First-principles data

When Pt replacing Fe (Pt_Fe) in Fe3Sn intermetallic (space group P63/mmc) (1 in 18) is calculated with MS-PBEl, the N(E) within ~0.4 eV of EF is 0.576 states/eV per atom, the spin polarisation of the electronic states near the Fermi level is -14.13 %, the net spin magnetic moment per cell is 41.48 Bohr magnetons and the maximum atom-resolved spin moment is 2.551 Bohr magnetons.
When CuSeTeTi6 (space group P-6) is calculated with r2SCAN+SOC, the N(E) within ~0.4 eV of EF is 0.733 states/eV per atom and the enthalpy of mixing ΔH_mix from the P-62m end members Ti6CuTe2 and Ti6CuSe2 is 6.540 meV/atom.
We ran PBEsol on ScNbO4 (space group C2/m) and found that its G_Hill is 51.72 GPa, its VRH Young's modulus is 140.4 GPa, its polycrystalline Poisson's ratio ν (Hill average) is 0.357, its aggregate compressional wave velocity VP is 7.527 km s⁻¹ and its transverse elastic wave velocity in the polycrystal is 3.544 km s⁻¹.
We ran EAM (force field) on Cu7Au intermetallic (space group P-6m2) and found that its bulk modulus B is 174 GPa.
When Rb substituting for Ba (10-fold site) in Ba2RhPdGa (space group P4/nmm) (12.5% Rb) is calculated with r2SCAN, the lattice parameter a is 4.481 Å, the c-axis length is 15.15 Å, the avg. dopant–NN distance (10 neighbors) is 3.636 Å and the relative variation of the volume per atom is 1.413 %.
We ran LDA on a (110) film of PbZrF6 (about 9 Å thick, with Br for the outermost F) and found that its calculated lowest direct band-gap energy E_dir is 3.356 eV.
We ran r2SCAN on a (11-20)-oriented surface of lanthanum copper zinc silicide (La2CuZnSi2) (space group P-6m2) (8.3 Å film) and found that its average distance from each atom to its closest neighbor is 2.588 Å, its film thickness measured between the outermost atomic centers is 6.283 Å and its minimum interatomic distance is 2.330 Å.
We ran r2SCAN on a (110) thin film of BeGeN2 (about 7 Å thick (on the ordered crystal's own axes), with Mg for the outermost Be) and found that its conduction band minimum below the vacuum level is 2.87 eV.
We ran PBEsol on S replacing O (S_O) (next to 2 Ta) in barium iron tantalum oxide (Ba2FeTaO6) (space group P4/mmm) (1 in 24) (remark: not the ground state) and found that its c-axis length is 8.342 Å, its avg. dopant–NN distance (2 neighbors) is 2.305 Å and its relative variation of the volume per atom is 3.528 %.
When sodium lithium tantalum sulfide (NaLiTa2S4) (space group P-3m1) is calculated with mBEEF, the calculated lowest direct band-gap energy E_dir is 1.705 eV.
When La2AlGa intermetallic (space group Cmcm) is calculated with PBEsol, the volume per atom is 24.7 Å^3/atom.
We ran PET-OMat-S (machine-learned potential) on SnPtS2Te2 (space group Imm2) and found that its E_form is -0.27 eV per atom.